DFT results

Crystal & Symmetry & Theory & Result \\
\hline
RhV$_2$S$_4$ & C2/m & r²SCAN & mean atomic volume 16 Å3/atom \\
LuBiO$_3$ & C2/c & GW (G₀W₀@r2SCAN) & calculated bandgap energy 4.6 eV \\
V$_9$GaGeSi & Pmm2 & r²SCAN & number of electrons in occupied 3d states per V atom 4.0; barycentre of the filled part of the V 3d band referenced to the Fermi energy -1.51 eV; number of electrons in occupied 4s states per Ga atom 1.2; barycentre of the filled part of the Ga 4s band referenced to the Fermi energy -7.35 eV; number of electrons in occupied 4p states per Ga atom 2.7; barycentre of the filled part of the Ga 4p band referenced to the Fermi energy -2.81 eV \\
Rb$_3$Li$_2$ZnF$_9$ & P$\bar{3}$m1 & HSE06 & calculated direct gap E$_g$^dir 0.35 eV \\
BaLa$_5$S$_8$ & I$\bar{4}$ & r²SCAN & ρ × λ (worst axis) 44.3 ×10⁻¹⁶ Ω m² \\
RbCuO & I4/mmm & r²SCAN & mean atoms-in-molecules (AIM) charge on Rb 0.81 e; mean atoms-in-molecules (AIM) charge on Cu 0.42 e; mean atoms-in-molecules (AIM) charge on O -1.23 e \\
BaSrPb2O6 & Pmc21 & r²SCAN & absolute value of the nuclear quadrupole coupling constant of strontium 35.5 MHz; highest pure quadrupole resonance frequency of strontium 5.91 MHz; EFG V$_{zz}$ (Pb) 2.45 ×10²¹ V/m²; asymmetry parameter η of the Pb EFG tensor 0.45 \\
C$_{14}$H$_{16}$N$_4$O$_4$Sn & P$\bar{1}$ & r2SCAN+rVV10 & average Bader volume of N 10.5 Å3; average Bader volume of H 6.4 Å3; average Bader volume of Sn 12.3 Å3; average Bader volume of C 11.1 Å3; average Bader volume of O 14.2 Å3 \\
LaScMg4 & Cm & r²SCAN & intraband plasma frequency 3.02 eV; Fermi-surface rms average of v$_F$ 3.66 ×10⁵ m/s; product of electrical resistivity ρ and carrier mean free path λ 21.5 ×10⁻¹⁶ Ω m²; ħω_p,min 1.92 eV; maximum plasma frequency 3.84 eV; ρλ along the most favorable axis 13.5 ×10⁻¹⁶ Ω m² \\
BCuPd3Sr & P6/mmm & r²SCAN & EFG V$_{zz}$ (Pd) -9.95 ×10²¹ V/m²; asymmetry parameter η of the Pd EFG tensor 0.64; absolute value of the nuclear quadrupole coupling constant of palladium 159 MHz; highest pure quadrupole resonance frequency of palladium 44.6 MHz; EFG V$_{zz}$ (Cu) -5.35 ×10²¹ V/m²; asymmetry parameter η of the Cu EFG tensor 0.00 \\
RbTl2U3S8 & R3m & r2SCAN+rVV10 & U local moment 1.68 Bohr magnetons \\
RuPd2Pt9 & P4/mmm & r²SCAN & average Bader volume of Ru 13.0 Å3; average Bader volume of Pd 13.6 Å3; average Bader volume of Pt 15.7 Å3 \\
Ta6NbW & Cmmm & r²SCAN & minimum tantalum–tungsten bond distance d$_{min}$ 2.83 Å; Ta–Ta nearest-neighbor distance 2.84 Å; minimum tantalum–niobium bond distance d$_{min}$ 2.85 Å \\
NiTeSe3 & C2/m & r²SCAN & average Bader volume of Ni 12.7 Å3; average Bader volume of Te 27.7 Å3; average Bader volume of Se 26.6 Å3 \\
Br8Ga2NaU & P2/m & HSE06 & calculated direct gap E$_g$^dir 0.24 eV \\
Sr2Ni4SnGe3 & P-4m2 & r²SCAN & number of electrons in occupied 3d states per Ni atom 8.9; barycentre of the filled part of the Ni 3d band referenced to the Fermi energy -1.83 eV; number of electrons in occupied 5s states per Sn atom 1.5; barycentre of the filled part of the Sn 5s band referenced to the Fermi energy -7.69 eV; number of electrons in occupied 5p states per Sn atom 3.0; barycentre of the filled part of the Sn 5p band referenced to the Fermi energy -3.20 eV \\
Fe$_2$TiO$_5$ (iron(III) titanate) & P1 & r2SCAN+U & minimum titanium–oxygen bond distance d$_{min}$ 1.83 Å; minimum iron–oxygen bond distance d$_{min}$ 1.88 Å \\
BiN$_3$S$_4$Cl$_4$ & P$\bar{1}$ & r2SCAN+rVV10 & rigidity modulus 6.7 GPa; E 17.4 GPa; Poisson's ratio (μ) 0.31; density 3.04 g/cm^3; B 14.6 GPa; universal elastic anisotropy (A$_U$) 1.5 \\
Zr6RhPd & R-3 & r²SCAN & interband contribution to ε$_2$ at 0.5 eV 105; interband contribution to ε$_2$ at 0.75 eV 68; interband contribution to ε$_2$ at 1 eV 51; interband contribution to ε$_2$ at 1.25 eV 43; interband contribution to ε$_2$ at 1.5 eV 36; interband contribution to ε$_2$ at 2 eV 27 \\
TiCoRhSn & F-43m & r²SCAN & minimum cobalt–tin bond distance d$_{min}$ 2.69 Å; minimum titanium–cobalt bond distance d$_{min}$ 2.69 Å; minimum titanium–rhodium bond distance d$_{min}$ 2.69 Å \\
Sr$_2$PdAu$_3$Al$_4$ & P$\bar{4}$m2 & r²SCAN & intraband plasma frequency 4.72 eV; Fermi-surface rms average of v$_F$ 6.34 ×10⁵ m/s; product of electrical resistivity ρ and carrier mean free path λ 14.6 ×10⁻¹⁶ Ω m²; ħω_p,min 3.57 eV; maximum plasma frequency 5.20 eV; ρλ along the most favorable axis 11.9 ×10⁻¹⁶ Ω m² \\
Y$_2$CuGe$_4$O$_{12}$ & P$\bar{1}$ & r2SCAN+U & number of electrons in occupied 4d states per Y atom 1.1; Y 4d-band center vs. VBM (occupied states) -2.77 eV; number of electrons in occupied 3d states per Cu atom 9.2; Cu 3d-band center vs. VBM (occupied states) -3.00 eV; number of electrons in occupied 4s states per Ge atom 0.5; Ge 4s-band center vs. VBM (occupied states) -7.38 eV \\
LaRuF6 & Fm-3m & r2SCAN shifted to the HSE06 gap & refractive index in the long-wavelength limit 1.48; optical permittivity ε$_{opt}$ 2.20; n at 589 nm 1.50; direct absorption edge (α = 1 μm⁻¹) 4.16 eV; calculated optical absorption onset relative to E$_g$ 1.48 eV; direct absorption edge (α = 10 μm⁻¹) 5.40 eV \\
Eu$_3$O$_4$Br & Cmcm & r²SCAN & mean atoms-in-molecules (AIM) charge on Eu 2.03 e; mean atoms-in-molecules (AIM) charge on O -1.33 e; mean atoms-in-molecules (AIM) charge on Br -0.79 e \\